{"formula": "In2S", "sg": "P-3m1", "xc": "RPA@r2SCAN", "E_f [eV atom⁻¹]": -0.39}
{"formula": "ordered Cd0.8Mg0.2S", "sg": "R3m, no. 160", "xc": "r2SCAN meta-GGA", "E_f [eV atom⁻¹]": -0.99}
{"formula": "MgTa3B8 (magnesium tantalum boride)", "sg": "P6/mmm, no. 191", "xc": "r2SCAN-L", "remark": "doubtful: it includes the strain energy of another functional's geometry", "E_f [eV atom⁻¹]": -0.54}
{"formula": "Sc2SeS", "sg": "R-3m", "xc": "MS2", "E_f [eV atom⁻¹]": -1.88}
{"formula": "ordered W0.5Mo0.5Si2C3", "sg": "P3m1, no. 156", "xc": "HSE06 hybrid DFT", "E_f [eV atom⁻¹]": 0.14}
{"formula": "MgZn2STeSe", "sg": "C2, no. 5", "xc": "optB88-vdW", "remark": "doubtful: it includes the strain energy of another functional's geometry", "E_f [eV atom⁻¹]": -0.88}
{"formula": "KRbZnSe2 (potassium rubidium zinc selenide)", "sg": "Ima2, no. 46", "xc": "r2SCAN+D3(BJ)", "E_f [eV atom⁻¹]": -1.23}
{"formula": "Ga5AlAs2Sb4", "sg": "P3m1", "xc": "rVV10", "remark": "doubtful: it includes the strain energy of another functional's geometry", "E_f [eV atom⁻¹]": -0.16}
{"formula": "LiSeS7", "sg": "Cm, no. 8", "xc": "BEEF-vdW", "E_f [eV atom⁻¹]": -0.15}
{"formula": "InAl2NAs2", "sg": "Cm, no. 8", "xc": "DFT (PBEsol)", "E_f [eV atom⁻¹]": -0.38}
{"formula": "ZrSn2S3Se3", "sg": "P3m1, no. 156", "xc": "r2SCAN meta-GGA", "remark": "doubtful: it includes the strain energy of another functional's geometry", "E_f [eV atom⁻¹]": -0.88}
{"formula": "defect stannite ZnGa2Se4", "sg": "I-42m", "xc": "r2SCAN meta-GGA", "E_f [eV atom⁻¹]": -0.76}